DFT results

| formula | system | theory | remark | Fermi level, counted upwards from the conduction band minimum, at which the ion takes two electrons and parts into a neutral O vacancy and a distant ion (charge +1) [eV] |
|---|---|---|---|---|
| F on O's site in amorphous In-Ga oxide (In:Ga = 1:2) | at an O site originally bonded to Ga at 1.78 Å, In at 2.05 Å, In at 2.12 Å | r2SCAN | a learned potential made the glass; not checked against measurements; one site in one model | 0.41 |
| F on O's site in amorphous In-Ga-Zn oxide (In:Ga:Zn = 4:2:3) | at an O site originally bonded to In at 2.07 Å, In at 2.10 Å, In at 2.17 Å | DD-PBE0 | a learned potential made the glass; not checked against measurements; one site in one model | 0.30 |
| chlorine substituting for oxygen in amorphous indium gallium zinc oxide (In:Ga:Zn = 3:1:1) | O site originally coordinated by four In atoms at 2.10, 2.18, 2.23 and 2.40 Å | r2SCAN | a learned potential made the glass; not checked against measurements; one site in one model; includes a lasting rearrangement of the glass | 1.61 |
| fluorine substituting for oxygen in amorphous indium gallium zinc oxide (In:Ga:Zn = 1:1:2) | on a host O site, original nearest neighbours Ga (1.80 Å), Ga (1.88 Å) and Zn (1.96 Å) | HISS | a learned potential made the glass; not checked against measurements; one site in one model | -0.02 |
| Cl on O's site in amorphous InGaZnO4 of low density (5.53 g/cm³) | mean over sites | HISS | a learned potential made the glass; not checked against measurements; the sites that gave a value needn't be typical; some of the neutral vacancies are shallow in r2SCAN, and may ionise in a larger cell | 0.05 |
| fluorine substituting for oxygen in amorphous indium gallium zinc oxide (In:Ga:Zn = 3:2:1) | host O site with Ga/Zn/Zn/In neighbours originally at 1.87/2.04/2.09/2.10 Å | HISS | a learned potential made the glass; not checked against measurements; one site in one model; includes a lasting rearrangement of the glass | 0.39 |
| O-site F in amorphous Ga-Zn mixed oxide ([Ga]:[Zn] = 2:1) | at the position of a host O atom formerly bound to Ga (1.87 Å), Ga (1.90 Å) and Ga (1.94 Å) | r2SCAN | a learned potential made the glass; not checked against measurements; one site in one model | 0.22 |
| O-site F in amorphous In-Ga mixed oxide ([In]:[Ga] = 1:1) | O site originally coordinated by Ga (1.83 Å) and two In (2.11 and 2.16 Å) | HISS | a learned potential made the glass; not checked against measurements; one site in one model | 0.38 |
| chlorine substituting for oxygen in amorphous indium gallium zinc oxide (In:Ga:Zn = 10:1:1) | O site originally coordinated by Ga (1.84 Å) and two In (2.04 and 2.14 Å) | HSE06 | a learned potential made the glass; not checked against measurements; one site in one model; includes a lasting rearrangement of the glass | 0.38 |
| Cl on O's site in amorphous Ga2O3 | at an O site originally bonded to Ga at 1.81 Å, Ga at 1.89 Å, Ga at 1.90 Å | DD-PBE0 | a learned potential made the glass; not checked against measurements; one site in one model; includes a lasting rearrangement of the glass | -0.83 |
| O-site F in amorphous In-Ga mixed oxide ([In]:[Ga] = 1:5) | at the position of a host O atom formerly bound to Ga (1.84 Å), Ga (1.90 Å) and Ga (1.98 Å) | DD-PBE0 | a learned potential made the glass; not checked against measurements; one site in one model | 0.01 |
| chlorine substituting for oxygen in amorphous indium gallium zinc oxide (In:Ga:Zn = 5:1:3) | oxygen site, original nearest neighbors: Zn 2.10 Å, In 2.10 Å, In 2.12 Å, In 2.33 Å | HSE06 | a learned potential made the glass; not checked against measurements; one site in one model; includes a lasting rearrangement of the glass | 0.95 |